We ran PBE0@PBE on Se substituting for Br in RbBr (P4/mmm) (under +1% of biaxial strain in the (001) plane, 6.25% Se) and found that its calculated largest Eg near the Fermi energy is 3.115 eV, its calculated occupied-unoccupied gap is 2.325 eV, its total spin magnetic moment of the cell is 1 μ_B and its highest spin moment of any atom is 0.332 μ_B. In the lab, undoped RbBr (rock salt, Fm-3m) shows a band gap of 7.2 eV (mostly low-temperature values).